Simulation summary

S7 Se3 Sn3 Ti2 (P3m1) by MACE-MPA-0+D3(BJ) (machine-learned potential) → formation enthalpy -0.80 eV atom⁻¹
Al2 Ga1 N3 (Imm2) by r²SCAN → V/N 10.7 Å³ per atom
Ga1 Mn6 Si3 Sn2 (Cmmm), under 16 GPa by DFT-LDA → density of states within about 0.4 eV of the Fermi energy 1.093 states/eV per atom, spin polarisation near the Fermi level 2.42 %, maximum atom-resolved spin moment 0.723 μ_B
Bi1 Ir1 S1 (Pca21), using the IrSbS cell parameters by HSE → theoretical E_g 1.20 eV
C1 Ge5 Si1 Sn1 (Pm) by HSE → highest Gamma-point phonon wavenumber of the calculated cell 639.4 cm^-1, ΔH_mix relative to SnSi6C (Pm) and SnGe6C (Pm) 9.666 meV/atom
Cd1 Mg1 Se7 Zn5 (Cm) by GGA-PBEsol (remark: without LO-TO splitting) → highest optical phonon frequency at Γ 295 cm^-1
F6 In1 La1 (Fm-3m) by GGA-PBEsol (remark: doubtful) → hole effective mass (harmonic mean over directions) 1.478 m0
As2 O1 S2 (Cmc21) by rVV10 → V/N 20.4 Å³ per atom